Computed values

formula & space group & functional & calculated band gap [eV] \\
\hline
PtCa$_6$Ba$_2$ & Fm$\bar{3}$m & r2SCAN & 0.00 \\
MnSiF6·6H2O & P-3 & HSE06 & 5.26 \\